LaNO4 [No. 141] was studied in MACE-MPA-0 (machine-learned potential), where its volume equals 13 Å³/atom.
Be3ZnSTe2Se [No. 8] was studied in r2SCAN+rVV10, where its volume equals 20 Å³/atom.
Within PBEsol, a neutral Ge interstitial in Si5CGe4 [Cm] (30-atom cell) is found to have a largest shift of a host atom of 1.462 Å.
Within PBE, the (100) facet of rutile-type ZrO2 (9.8 Å thick film) is found to have a surface energy of 1.0 J/m2. Experiment gives ZrO2 (amorphous) a mean surface energy of 0.7 J/m² (surface enthalpy, derived from experimental data).
A neutral Co vacancy in ZrTiCoSi2 [I-4m2] (25-atom cell) was studied in PBE, where its density of states within about 0.4 eV of the Fermi level equals 0.863 states/eV per atom.
The (110) facet of CsCl-type RhIn (9.0 Å thick film) was studied in PBEsol, where its work function equals 4.7 eV.
L12 AgAu3 was studied in PBE, where its density of states within about 0.4 eV of the Fermi level equals 0.288 states/eV per atom, its Drude plasma energy (mean over directions) equals 8.026 eV, its resistivity times mean free path, ρλ (mean over directions) equals 9.678 10⁻¹⁶ Ω m² and its energy of mixing from Au and Ag in the Fm-3m structure equals -46.33 meV/atom.
A neutral S monovacancy in Cu2ZnSnS2Se2 [No. 42] (32 atoms/cell) was studied in PBEsol, where its mean outward shift of the defect site's first shell of neighbours equals 0.322 Å and its largest shift of a host atom equals 0.626 Å.
A neutral Te monovacancy (next to 3 Ge) in GeSb2Te4 [No. 160] (28-site supercell, all Δμ = 0 relative to the elemental phases) was studied in PET-OMat-S (machine-learned potential) (remark: doubtful: it includes the strain energy of another functional's geometry), where its formation energy equals 1.4 eV.
Within LDA, S-site Br (site 1 of 3) in Rb2GeS3 [No. 12] (dopant: Br, 16.7%) (remark: doubtful) is found to have a net spin moment of the cell of 0.004 μB and a largest spin moment on one atom of 0.001 μB.
Within HSE03, Mn-site Mg (site 2 of 2) in Mn3AgN [No. 21] (1 in every 18 substituted) is found to have a net spin moment of the cell of 3.554 μB and a largest spin moment on one atom of 3.332 μB.
Within PET-OMAD-S (machine-learned potential), YAl2 [I41/amd] is found to have a volume of 20 Å³/atom.
Within LDA, Mg-site Y in MgZn2O3 [No. 8] (1 in every 6 substituted) is found to have a lattice constant a of 5.616 Å, a lattice constant b of 9.733 Å, a lattice constant c of 5.188 Å, a mean distance from the doped site to its 4 nearest neighbours of 2.120 Å and a change in volume per atom of 3.135 %.
Within PBE+D3, the (10-10) facet of wurtzite ZnO (14.2 Å thick film) (remark: doubtful: it includes the strain energy of another functional's geometry) is found to have a surface energy of 1.2 J/m2.
Within GFN1-xTB (tight binding), Si-site Sb (3-fold site) in Si2CGe [No. 160] (dopant: Sb, 25%) is found to have a density of states within about 0.4 eV of the Fermi level of 0.188 states/eV per atom.
ordered Mg0.75Cd0.25 [No. 221] was studied in r2SCAN (remark: doubtful: it includes the strain energy of another functional's geometry), where its formation energy equals -0.1 eV/atom. In the lab, Mg0.75Cd0.25 (D019, P63/mmc) shows a formation enthalpy of -0.058 eV/atom.